r2SCAN predicts that the (100) surface of Mn3Si in Pmmn (8.2 Å film) (remark: doubtful: it includes the strain energy of another functional's geometry) has a surface energy of 2.19 J m-2.
r2SCAN+D4 predicts that a (001) slab of Fr5HF4 in I4/m (6.1 Å film) has a surface energy of 0.16 J m-2.
r2SCAN gives a (110) slab of Fe3Pt2Ni5 in P4/mmm (7.3 Å film) a surface energy of 2.20 J m-2.
PBEsol predicts that a (010) slab of Nb5Ge in Cmmm (6.8 Å film) has a surface energy of 2.77 J m-2.
HSE06 gives the (100) surface of BaGeO3 in P212121 (4.6 Å film) a surface energy of 0.51 J m-2.
PBEsol predicts that a (100) slab of MgPb6S7 in C2/m (12.9 Å film) has a surface energy of 0.30 J m-2.
PBEsol predicts that a (100) slab of YPt2Cu in I4/mmm (8.2 Å film) has a surface energy of 1.72 J m-2.
PBEsol gives a (010) slab of Ag2SiTe3 in Imm2 (6.5 Å film) a surface energy of 0.24 J m-2.
PBEsol gives a (100) slab of Zn2TaN3 in Cmc21 (14.6 Å film) a surface energy of 1.06 J m-2.
PBEsol predicts that a (11-20) slab of TiTa2Ru4Al in R-3m (6.5 Å film) has a surface energy of 2.75 J m-2.
PBEsol predicts that the (010) surface of Ca2AlGeAs in P21/m (16.9 Å film) has a surface energy of 0.89 J m-2.
LDA predicts that the (100) surface of BaCa in P4/nmm (9.3 Å film) (remark: doubtful: it includes the strain energy of another functional's geometry) has a surface energy of 0.69 J m-2.
MACE-MPA-0 (machine-learned potential) predicts that a (110) slab of ZrNb2Mo in P4/mmm (9.1 Å film) has a surface energy of 1.98 J m-2.
PET-OMat-S (machine-learned potential) gives the (100) surface of NbSe4 in P4/mcc (5.9 Å film) a surface energy of 0.06 J m-2.
r2SCAN gives a (010) slab of La3FeAu in C2/m (7.7 Å film) a surface energy of 0.86 J m-2.
PBEsol+SOC predicts that a (001) slab of CoPt2 in Cmcm (3.8 Å film) has a surface energy of 2.40 J m-2.